Computed values

1. hydrophilite (CaCl2), (001) surface plane, 8.2 Å film: PBEsol calculated E_g 5.20 eV [measured: bulk CaCl2 (Pnnm): band gap 10.5 eV (single crystal, XPS and quantum yield)]
2. orthorhombic ordered TiSi0.75Ge0.25 in Fmmm, No. 69, Ta(Ti) defect (site 2 of 2), 1 in 16: PBEsol N(E) within ~0.4 eV of E_F 0.611 states/eV per atom